compound, case, theory, remark, XPS chemical shift of Hf 4f7/2 from the substrate component [eV], "Hf 4f7/2 core-level shift excluding final-state screening, relative to the same line of the substrate [eV]", screening component of the substrate-referenced hafnium 4f7/2 binding-energy shift [eV]
bare monoclinic HfO2(-111), "surface Hf atom (bonded to 6 O, and to N of the adsorbate; 0.9 Å below the adsorbate-free surface's top heavy atom; one of 3 alike) beside the adsorbed product of the step Zr(NMe2)4 → Zr(NMe2)3* + NMe2*, coverage 0.76 per nm²", r2SCAN ΔSCF on r2SCAN+rVV10 geometries, "its lab check passed, but had no case like this; the product may have lower forms; less sure for a transition metal in a compound", -0.03, 0.00, -0.03